Simulation summary

| compound | symmetry | theory | average volume per atom [Å3/atom] |
|---|---|---|---|
| YInSe2 | R-3m | DFT (r2SCAN) | 28.6 |